With transition-state theory on rev-vdW-DF2//r2SCAN+rVV10, we obtain for the reaction Mo(PhEt)2 → Mo(PhEt)* + PhEt (Mo(PhEt)2 = bis(ethylbenzene)molybdenum) on a-SiO2 (4.1 OH/nm²) (surface cell area 1.45 nm², p = 10 Pa) (remark: this method missed its lab check on sticking probabilities; a lower path may exist; from a constrained structure, not a true saddle; one patch of a glass that a learned potential made; the slab has a lower form; with estimated vibrations) a log10 of the net rate per site in s⁻¹, ignoring competing reactions (150 °C) of -18.1, a log10 of the net rate per site in s⁻¹, ignoring competing reactions (250 °C) of -14.8, a log10 of the net rate per site in s⁻¹, ignoring competing reactions (350 °C) of -12.7 and a log10 of the net rate per site in s⁻¹, ignoring competing reactions (450 °C) of -11.2.
Calculations on the reaction HfCp(NMe2)3 → Hf(C5H5)(NMe2)2* + NMe2* (HfCp(NMe2)3 = (cyclopentadienyl)tris(dimethylamido)hafnium) at a full inhibitor layer of methanesulfonic acid (bound by MeSO3H → CH3SO3* + ½ H2; 5.7 per nm²), less one molecule per cell, on bare Ru(0001) slab (surface cell area 1.57 nm², p = 10 Pa) with transition-state theory on optB88-vdW//r2SCAN+rVV10 (remark: not checked against measurements; a structure isn't fully relaxed; from a constrained structure, not a true saddle; the final products' energy is unknown; the inhibitors move aside, over an unknown barrier; with estimated vibrations) yield a log10 of the net rate per site in s⁻¹, ignoring competing reactions (150 °C) of -39.4, a log10 of the net rate per site in s⁻¹, ignoring competing reactions (250 °C) of -33.2 and a log10 of the net rate per site in s⁻¹, ignoring competing reactions (350 °C) of -29.0.
Calculations on the reaction C6H5O* + H* → phenol at a full inhibitor layer of phenol (bound by phenol + OH* → C6H5O* + H2O; 3.6 per nm²) on a-Al2O3 (7.2 OH/nm²) (1.11 nm² supercell) with transition-state theory on optB88-vdW//r2SCAN+rVV10 (remark: r2SCAN+rVV10 missed its lab check on layers' densities and losses; one patch of a glass that a learned potential made; the loss may only thin the layer; the slab has a lower form) yield a log10 of the net rate per site in s⁻¹, ignoring competing reactions (150 °C) of 4.8, a log10 of the net rate per site in s⁻¹, ignoring competing reactions (250 °C) of 7.3, a log10 of the net rate per site in s⁻¹, ignoring competing reactions (350 °C) of 8.8 and a log10 of the net rate per site in s⁻¹, ignoring competing reactions (450 °C) of 9.6.
Calculations on the reaction MoO2Cl2 → MoO2Cl* + Cl* at a full inhibitor layer of butyltrihydroxysilane (bound by Si(nBu)(OH)3 → SiC4H11O3* + ½ H2; 5.6 per nm²), less one molecule per cell, on clean TiN(100) surface (surface cell area 1.78 nm², p = 10 Pa) with transition-state theory on optB88-vdW//r2SCAN+rVV10 (remark: not checked against measurements; from a constrained structure, not a true saddle; the product can fall back, so it assumes a further step that takes 1 s; with estimated vibrations) yield a log10 of the net rate per site in s⁻¹, ignoring competing reactions (250 °C) of -10.4, a log10 of the net rate per site in s⁻¹, ignoring competing reactions (400 °C) of -11.2 and a log10 of the net rate per site in s⁻¹, ignoring competing reactions (550 °C) of -11.7.
With transition-state theory on HSE06-D3(BJ)//r2SCAN+rVV10, we obtain for the reaction HfCp2Cl2 → HfC10H10Cl* + Cl* (HfCp2Cl2 = dichlorobis(cyclopentadienyl)hafnium) on amorphous HfO2 with 6.7 OH per nm² (1.19 nm² cell, gas at 10 Pa) (remark: r2SCAN+rVV10 missed its lab check on sticking probabilities; one patch of a glass that a learned potential made; the product can fall back, so it assumes a further step that takes 1 s; the saddle covers only part of the step; with estimated vibrations) a log10 of the net rate per site in s⁻¹, ignoring competing reactions (150 °C) of -4.4, a log10 of the net rate per site in s⁻¹, ignoring competing reactions (250 °C) of -2.5, a log10 of the net rate per site in s⁻¹, ignoring competing reactions (350 °C) of -3.1 and a log10 of the net rate per site in s⁻¹, ignoring competing reactions (450 °C) of -4.6.
Calculations on the reaction O-H* + Hf(NEtMe)4 → O-Hf(NEtMe)3* + HNEtMe (Hf(NEtMe)4 = tetrakis(ethylmethylamido)hafnium) on model native oxide of Mo: a-MoO3, 4.1 OH nm⁻² (surface cell area 1.46 nm², p = 10 Pa) with transition-state theory on optB88-vdW//r2SCAN+rVV10 (remark: r2SCAN+rVV10 missed its lab check on sticking probabilities; an electron probably moves on adsorption; an upper limit; no saddle was found; one patch of a glass that a learned potential made) yield a log10 of the net rate per site in s⁻¹, ignoring competing reactions (150 °C) of 4.1, a log10 of the net rate per site in s⁻¹, ignoring competing reactions (250 °C) of 4.1, a log10 of the net rate per site in s⁻¹, ignoring competing reactions (350 °C) of 4.0 and a log10 of the net rate per site in s⁻¹, ignoring competing reactions (450 °C) of 4.0.
With transition-state theory on optB88-vdW//r2SCAN+rVV10, we obtain for the reaction NH2* + imidazole → N2C3H3* + NH3 on amorphous Si3N4 with 4.3 NH2 and 4.3 NH per nm² (1.16 nm² cell, gas at 10 Pa) (remark: r2SCAN+rVV10 missed its lab check on sticking probabilities; its edge-sharing tetrahedra may be unusually reactive; one patch of a glass that a learned potential made; other bonds change too; the slab has a lower form; with estimated vibrations) a log10 of the net rate per site in s⁻¹, ignoring competing reactions (150 °C) of -9.3, a log10 of the net rate per site in s⁻¹, ignoring competing reactions (250 °C) of -7.7, a log10 of the net rate per site in s⁻¹, ignoring competing reactions (350 °C) of -6.5 and a log10 of the net rate per site in s⁻¹, ignoring competing reactions (450 °C) of -5.7.
With transition-state theory on r2SCAN+rVV10, we obtain for the reaction Mo(NMe2)4 → Mo(NMe2)3* + NMe2* (Mo(NMe2)4 = tetrakis(dimethylamido)molybdenum) at a full inhibitor layer of butanethiol (bound by BuSH → C4H9* + S* + ½ H2; 2.7 per nm²), less one molecule per cell, on bare W(110) (1.48 nm² cell, gas at 10 Pa) (remark: not checked against measurements; from a constrained structure, not a true saddle; the inhibitors move aside, over an unknown barrier; the top may be a constrained point on the way into the layer; with estimated vibrations) a log10 of the net rate per site in s⁻¹, ignoring competing reactions (150 °C) of -3.7, a log10 of the net rate per site in s⁻¹, ignoring competing reactions (250 °C) of -4.1 and a log10 of the net rate per site in s⁻¹, ignoring competing reactions (350 °C) of -4.3.
Calculations on the reaction aniline → C6H6N* + H* (by C-H scission) on bare Co(0001) (0.84 nm² cell, gas at 10 Pa) with transition-state theory on optB88-vdW//r2SCAN+rVV10 (remark: r2SCAN+rVV10 missed its lab check on sticking probabilities; assumes that the H is carried off; with estimated vibrations) yield a log10 of the net rate per site in s⁻¹, ignoring competing reactions (150 °C) of 3.1, a log10 of the net rate per site in s⁻¹, ignoring competing reactions (250 °C) of 4.3, a log10 of the net rate per site in s⁻¹, ignoring competing reactions (350 °C) of 4.3 and a log10 of the net rate per site in s⁻¹, ignoring competing reactions (450 °C) of 4.0.
Calculations on the reaction [C6H5O]* + MoO2Cl2 → Cl* + [C6H5O]MoO2Cl* at a full inhibitor layer of phenol (bound by phenol → C6H5O* + ½ H2; 2.6 per nm²) on bare Mo(110) slab (surface cell area 1.54 nm², p = 10 Pa) with transition-state theory on r2SCAN+rVV10 (remark: not checked against measurements; from a constrained structure, not a true saddle; the product can fall back, so it assumes a further step that takes 1 s; the top may be a constrained point on the way into the layer; with estimated vibrations) yield a log10 of the net rate per site in s⁻¹, ignoring competing reactions (250 °C) of -14.5, a log10 of the net rate per site in s⁻¹, ignoring competing reactions (400 °C) of -14.5 and a log10 of the net rate per site in s⁻¹, ignoring competing reactions (550 °C) of -14.4.
With transition-state theory on optB88-vdW//r2SCAN+rVV10, we obtain for the reaction C2H5O* → C2H4O + H* at a full inhibitor layer of ethanol (bound by EtOH → C2H5O* + ½ H2; 4.7 per nm²) on bare Cu(111) slab (1.48 nm² supercell) (remark: r2SCAN+rVV10 missed its lab check on layers' densities and losses) a log10 of the net rate per site in s⁻¹, ignoring competing reactions (150 °C) of 3.3, a log10 of the net rate per site in s⁻¹, ignoring competing reactions (250 °C) of 5.3, a log10 of the net rate per site in s⁻¹, ignoring competing reactions (350 °C) of 6.6 and a log10 of the net rate per site in s⁻¹, ignoring competing reactions (450 °C) of 7.6.
Calculations on the reaction C4H9S* + H2O → BuSH + OH* at a full inhibitor layer of butanethiol (bound by BuSH + OH* → C4H9S* + H2O; 3.0 per nm²) on hydroxylated m-ZrO2(-111), bridging OH coverage 4.5 nm⁻² (surface cell area 1.33 nm², p = 10 Pa) with transition-state theory on HSE06-D3(BJ)//r2SCAN+rVV10 (remark: r2SCAN+rVV10 missed its lab check on layers' densities and losses; the loss may only thin the layer) yield a log10 of the net rate per site in s⁻¹, ignoring competing reactions (150 °C) of -3.6, a log10 of the net rate per site in s⁻¹, ignoring competing reactions (250 °C) of -1.7, a log10 of the net rate per site in s⁻¹, ignoring competing reactions (350 °C) of -0.5 and a log10 of the net rate per site in s⁻¹, ignoring competing reactions (450 °C) of 0.4.
Calculations on the reaction [C5H7O2]* + Hf(NMe2)4 → NMe2* + [C5H7O2]Hf(NMe2)3* (Hf(NMe2)4 = tetrakis(dimethylamido)hafnium) at a full inhibitor layer of acetylacetone (enol) (bound by Hacac + OH* → C5H7O2* + H2O; 2.8 per nm²) on Cu2O(100) with a bridging OH density of 5.6 nm⁻², as a model of the native oxide on Cu (surface cell area 1.43 nm², p = 10 Pa) with transition-state theory on HSE06-D3(BJ)//r2SCAN+rVV10 (remark: not checked against measurements; a surface atom is drawn up, over an unknown barrier; from a constrained structure, not a true saddle; in the adsorbed product the ligand only bridges to the surface; the product can fall back, so it assumes a further step that takes 1 s; with estimated vibrations) yield a log10 of the net rate per site in s⁻¹, ignoring competing reactions (150 °C) of -25.4, a log10 of the net rate per site in s⁻¹, ignoring competing reactions (250 °C) of -21.9 and a log10 of the net rate per site in s⁻¹, ignoring competing reactions (350 °C) of -21.1.